Calculated properties

LiTlCdO3 (C2/m) | r2SCAN meta-GGA | pressure coefficient of the highest zone-center phonon frequency 6.16 cm⁻¹ per GPa | Gruneisen parameter of the highest-frequency Gamma-point phonon 1.39 | Raman pressure coefficient ∂ω/∂p (highest-frequency Raman line) 6.16 cm⁻¹ per GPa | lowest mode Grüneisen parameter among Γ-point phonons above 50 cm⁻¹ 0.50 | bulk modulus from hydrostatic compression 107 GPa | frequency of the highest optical mode at q = 0 neglecting LO–TO splitting 473 cm⁻¹
ThBaO₃ (P4/mbm, no. 127) | r2SCAN meta-GGA | pressure coefficient of the highest zone-center phonon frequency 6.42 cm⁻¹ per GPa | Gruneisen parameter of the highest-frequency Gamma-point phonon 1.08 | dω/dP of the highest-frequency Raman mode 7.38 cm⁻¹ per GPa | lowest mode Grüneisen parameter among Γ-point phonons above 50 cm⁻¹ -1.90 | bulk modulus from hydrostatic compression 111 GPa | frequency of the highest optical mode at q = 0 neglecting LO–TO splitting 660 cm⁻¹
CsBeF3 (Cmc21) | r2SCAN meta-GGA | pressure coefficient of the highest zone-center phonon frequency 15.47 cm⁻¹ per GPa | Gruneisen parameter of the highest-frequency Gamma-point phonon 0.31 | Raman pressure coefficient ∂ω/∂p (highest-frequency Raman line) 15.47 cm⁻¹ per GPa | lowest mode Grüneisen parameter among Γ-point phonons above 50 cm⁻¹ -0.01 | bulk modulus from hydrostatic compression 18 GPa | frequency of the highest optical mode at q = 0 neglecting LO–TO splitting 919 cm⁻¹
Be₂BaN₂ (I4/mcm, no. 140) | r2SCAN meta-GGA | pressure coefficient of the highest zone-center phonon frequency 11.22 cm⁻¹ per GPa | Gruneisen parameter of the highest-frequency Gamma-point phonon 1.09 | Raman pressure coefficient ∂ω/∂p (highest-frequency Raman line) 11.22 cm⁻¹ per GPa | lowest mode Grüneisen parameter among Γ-point phonons above 50 cm⁻¹ -2.49 | bulk modulus from hydrostatic compression 98 GPa | frequency of the highest optical mode at q = 0 neglecting LO–TO splitting 1001 cm⁻¹
AlScF₆ (R-3, no. 148) | r2SCAN meta-GGA | pressure coefficient of the highest zone-center phonon frequency -7.05 cm⁻¹ per GPa | Gruneisen parameter of the highest-frequency Gamma-point phonon -0.18 | Raman pressure coefficient ∂ω/∂p (highest-frequency Raman line) -7.05 cm⁻¹ per GPa | lowest mode Grüneisen parameter among Γ-point phonons above 50 cm⁻¹ -0.18 | bulk modulus from hydrostatic compression 17 GPa | frequency of the highest optical mode at q = 0 neglecting LO–TO splitting 667 cm⁻¹
AgCaP (P-62m, no. 189) | r2SCAN meta-GGA | pressure coefficient of the highest zone-center phonon frequency 6.13 cm⁻¹ per GPa | Gruneisen parameter of the highest-frequency Gamma-point phonon 1.66 | Raman pressure coefficient ∂ω/∂p (highest-frequency Raman line) 6.13 cm⁻¹ per GPa | lowest mode Grüneisen parameter among Γ-point phonons above 50 cm⁻¹ 1.04 | bulk modulus from hydrostatic compression 73 GPa | frequency of the highest optical mode at q = 0 neglecting LO–TO splitting 269 cm⁻¹
TaBiO₄ (P2/c, no. 13) | r2SCAN meta-GGA | pressure coefficient of the highest zone-center phonon frequency 4.30 cm⁻¹ per GPa | Gruneisen parameter of the highest-frequency Gamma-point phonon 0.70 | Raman pressure coefficient ∂ω/∂p (highest-frequency Raman line) 3.57 cm⁻¹ per GPa | bulk modulus from hydrostatic compression 123 GPa | frequency of the highest optical mode at q = 0 neglecting LO–TO splitting 760 cm⁻¹
PaNi2 (Fd-3m) | r2SCAN meta-GGA | pressure coefficient of the highest zone-center phonon frequency 3.74 cm⁻¹ per GPa | Gruneisen parameter of the highest-frequency Gamma-point phonon 2.18 | Raman pressure coefficient ∂ω/∂p (highest-frequency Raman line) 1.36 cm⁻¹ per GPa | lowest mode Grüneisen parameter among Γ-point phonons above 50 cm⁻¹ 1.90 | bulk modulus from hydrostatic compression 173 GPa | frequency of the highest optical mode at q = 0 neglecting LO–TO splitting 296 cm⁻¹
TlP₂N₃F₂ (Fdd2, no. 43) | r2SCAN meta-GGA | pressure coefficient of the highest zone-center phonon frequency 5.82 cm⁻¹ per GPa | Gruneisen parameter of the highest-frequency Gamma-point phonon 0.25 | Raman pressure coefficient ∂ω/∂p (highest-frequency Raman line) 5.82 cm⁻¹ per GPa | lowest mode Grüneisen parameter among Γ-point phonons above 50 cm⁻¹ -0.12 | bulk modulus from hydrostatic compression 57 GPa | frequency of the highest optical mode at q = 0 neglecting LO–TO splitting 1297 cm⁻¹
BaZrB₂O₆ (R-3, no. 148) | r2SCAN meta-GGA | pressure coefficient of the highest zone-center phonon frequency 7.17 cm⁻¹ per GPa | Gruneisen parameter of the highest-frequency Gamma-point phonon 0.48 | Raman pressure coefficient ∂ω/∂p (highest-frequency Raman line) 7.17 cm⁻¹ per GPa | lowest mode Grüneisen parameter among Γ-point phonons above 50 cm⁻¹ -2.27 | bulk modulus from hydrostatic compression 84 GPa | frequency of the highest optical mode at q = 0 neglecting LO–TO splitting 1254 cm⁻¹
CdMg₂F₆ (P-31m, no. 162) | r2SCAN meta-GGA | pressure coefficient of the highest zone-center phonon frequency 7.42 cm⁻¹ per GPa | Gruneisen parameter of the highest-frequency Gamma-point phonon 1.39 | dω/dP of the highest-frequency Raman mode 7.42 cm⁻¹ per GPa | lowest mode Grüneisen parameter among Γ-point phonons above 50 cm⁻¹ -2.77 | bulk modulus from hydrostatic compression 89 GPa | frequency of the highest optical mode at q = 0 neglecting LO–TO splitting 478 cm⁻¹
high-temperature tetragonal NbO₅P | r2SCAN meta-GGA | pressure coefficient of the highest zone-center phonon frequency 7.06 cm⁻¹ per GPa | Gruneisen parameter of the highest-frequency Gamma-point phonon 0.62 | Raman pressure coefficient ∂ω/∂p (highest-frequency Raman line) 6.45 cm⁻¹ per GPa | lowest mode Grüneisen parameter among Γ-point phonons above 50 cm⁻¹ -2.67 | bulk modulus from hydrostatic compression 99 GPa | frequency of the highest optical mode at q = 0 neglecting LO–TO splitting 1135 cm⁻¹
ZnCN₂ (R3m, no. 160) | r2SCAN meta-GGA | pressure coefficient of the highest zone-center phonon frequency 9.38 cm⁻¹ per GPa | Gruneisen parameter of the highest-frequency Gamma-point phonon 0.38 | Raman pressure coefficient ∂ω/∂p (highest-frequency Raman line) 9.38 cm⁻¹ per GPa | lowest mode Grüneisen parameter among Γ-point phonons above 50 cm⁻¹ -3.02 | bulk modulus from hydrostatic compression 88 GPa | frequency of the highest optical mode at q = 0 neglecting LO–TO splitting 2160 cm⁻¹
dolomite-type BaTi(BO3)2 (R-3) | r2SCAN meta-GGA | pressure coefficient of the highest zone-center phonon frequency 7.25 cm⁻¹ per GPa | Gruneisen parameter of the highest-frequency Gamma-point phonon 0.51 | Raman pressure coefficient ∂ω/∂p (highest-frequency Raman line) 7.25 cm⁻¹ per GPa | lowest mode Grüneisen parameter among Γ-point phonons above 50 cm⁻¹ -2.51 | bulk modulus from hydrostatic compression 86 GPa | frequency of the highest optical mode at q = 0 neglecting LO–TO splitting 1233 cm⁻¹
Ta3NbN6 (Cmm2) | r2SCAN meta-GGA | pressure coefficient of the highest zone-center phonon frequency 3.42 cm⁻¹ per GPa | Gruneisen parameter of the highest-frequency Gamma-point phonon 1.53 | Raman pressure coefficient ∂ω/∂p (highest-frequency Raman line) 3.42 cm⁻¹ per GPa | lowest mode Grüneisen parameter among Γ-point phonons above 50 cm⁻¹ 1.15 | bulk modulus from hydrostatic compression 349 GPa | frequency of the highest optical mode at q = 0 neglecting LO–TO splitting 778 cm⁻¹
BiPdBa (P-6m2, no. 187) | r2SCAN meta-GGA | pressure coefficient of the highest zone-center phonon frequency 4.59 cm⁻¹ per GPa | Gruneisen parameter of the highest-frequency Gamma-point phonon 1.35 | Raman pressure coefficient ∂ω/∂p (highest-frequency Raman line) 4.59 cm⁻¹ per GPa | lowest mode Grüneisen parameter among Γ-point phonons above 50 cm⁻¹ 1.35 | bulk modulus from hydrostatic compression 45 GPa | frequency of the highest optical mode at q = 0 neglecting LO–TO splitting 154 cm⁻¹